PBEsol ΔSCF on r2SCAN+rVV10 geometries run on clean Ru(0001), surface Ru atom (bonded to 9 Ru, and to N of the adsorbate; 0.1 Å above the adsorbate-free surface's top heavy atom) beside intact adsorbed NMe3, adsorbate coverage of 0.99 per nm² (remark: its lab check passed, but had no case like this) finished: binding energy of the Ru 3d5/2 photoemission line (zero at the Fermi level, calibrated using one measured line) = 279.83 eV, Ru 3d5/2 binding energy shift relative to the substrate peak = -0.17 eV
PBEsol ΔSCF on r2SCAN+rVV10 geometries run on pristine RuAl (110) facet, surface Ru atom (bonded to 6 Al and 4 Ru, and to 2 C of the adsorbate; 0.2 Å above the adsorbate-free surface's top heavy atom) beside intact adsorbed C2H4, adsorbate coverage of 1.00 per nm² (remark: its lab check passed, but had no case like this; its calibration, in a metal, may not carry over) finished: binding energy of the Ru 3d5/2 photoemission line (zero at the Fermi level, calibrated using one measured line) = 279.02 eV